Simulation summary

Hf2SeS2 (Immm)
functional: r²SCAN
C44: 37.7 GPa
C55: 77.1 GPa
C66: 40.5 GPa